Calculated properties

According to HSE06, N on Si's site near the interface of nitrided SiO2 on 4H-SiC(11-20) (2.3 Å into the 4H-SiC from interface 1) (remark: one site in one model; includes a wider rearrangement of the stack; this method missed its lab check) has a transition level above valence band of 4H-SiC (+1/0) of 1.80 eV.